Calculated properties

formula; space group; functional; remark; result
Rb5Te2Br2; Cmce; r2SCAN+rVV10; -; "magnitude of the Te spin magnetic moment with spin-orbit coupling 0.33 Bohr magnetons; net μ_spin (SOC) 0.97 μB per formula unit"
ScFeSi; No. 62; r²SCAN; metallic, and in good metals electrons carry most of the heat; "Pugh ratio (K/G) 1.58; longitudinal wave speed cL 6.64 km s⁻¹; shear wave velocity 3.89 km s⁻¹; mean sound velocity vm 4.31 km s⁻¹; TD 516 K; minimum lattice thermal conductivity 1.3 W/(m K)"
RhCu2Zn6; No. 12; r²SCAN; -; bulk modulus 129 GPa
C10H14O2; No. 9; r2SCAN+rVV10; -; heat of formation -0.2 eV per atom
MgRhGe; No. 129; r²SCAN; -; ρλ product along the least favorable axis 14.2 ×10⁻¹⁶ Ω m²
C10H18CaCl2N2O4; P21/c; r2SCAN+rVV10; -; electron effective mass 8.50 mₑ
YRuZn; No. 74; r²SCAN; metallic, and in good metals electrons carry most of the heat; "Pugh ratio (K/G) 2.96; longitudinal wave speed cL 4.68 km s⁻¹; shear wave velocity 2.26 km s⁻¹; mean sound velocity vm 2.54 km s⁻¹; TD 289 K; minimum lattice thermal conductivity 0.75 W/(m K)"
Sr2Au4Zn5; Fmmm; r²SCAN; -; "average Bader volume of Sr 19.5 Å3; average Bader volume of Au 26.0 Å3; average Bader volume of Zn 16.9 Å3"
BaAu4Ge3; P4/mmm; r²SCAN; -; "real dielectric function ε1(633 nm) -0.14; ε″(633 nm) 19"
Ni12AlGe3; No. 123; r²SCAN; -; "mean net atomic charge of Ni from Bader analysis -0.23 e; mean net atomic charge of Al from Bader analysis 2.05 e; mean net atomic charge of Ge from Bader analysis 0.22 e"
CaWO4; I41/a; r²SCAN; -; energy separation ΔE to the next valence band 0.00 eV
Pd2Cu2Al3; R-3m; r²SCAN; -; "bare plasma frequency ωpl 7.66 eV; √⟨v_F²⟩ 11.2 ×10⁵ m/s; product of electrical resistivity ρ and carrier mean free path λ 9.47 ×10⁻¹⁶ Ω m²; plasma frequency along the direction where it is lowest 6.59 eV; maximum plasma frequency 8.14 eV; ρλ product along the best axis 8.48 ×10⁻¹⁶ Ω m²"